Computed values

Formula; System; Method; Remark; Energy of the segregated solute minus that of the solute on a substitutional site in bulk Ru [eV]
Ta atom at the [12̄10]-axis symmetric tilt grain boundary on the (101̄2) plane of hcp Ru; substituting for Ru 2.9 Å from the boundary plane, one solute atom per 0.69 nm²; DFT (r2SCAN); this method missed its lab check; -0.13